First-principles data

## YAuGa [P6₃mc], lattice fixed to that of YAuSi
r2SCAN results
remark: without LO-TO splitting
ω_max(Γ): 227 cm-1

## Ca₂H₃Br [P3̄m1]
SOGGA results
remark: without LO-TO splitting
ω_max(Γ): 1065 cm-1

## V₆N [P3̄1m], lattice fixed to that of Mn₆N
r2SCAN results
remark: without LO-TO splitting
ω_max(Γ): 855 cm-1

## Zr₃ScCd₄ [I4mm], lattice fixed to that of Zr₃ScAu₄
MACE-MPA-0 (machine-learned potential) results
remark: without LO-TO splitting
ω_max(Γ): 217 cm-1

## L12 Pd₃Sn [Pm3̄m], +1.2% (001) biaxial strain
vdW-DF2 results
remark: without LO-TO splitting
ω_max(Γ): 157 cm-1

## Zn6S2TeSe3 [P1], -1.5% uniaxial strain along [001]
PBEsol results
remark: without LO-TO splitting
ω_max(Γ): 313 cm-1

## MgBeZn₂O₄ [I4̄2m]
SevenNet-l3i5 (machine-learned potential) results
remark: without LO-TO splitting
ω_max(Γ): 637 cm-1

## VTi₂SiC₄ [P3m1], -1.5% [112̄0] uniaxial strain
PET-OMat-S (machine-learned potential) results
remark: without LO-TO splitting
ω_max(Γ): 755 cm-1